Simulation summary

Mn2VO5 in Cc, monoclinic was studied in r2SCAN+U, where its V/N equals 10.4 Å³ per atom.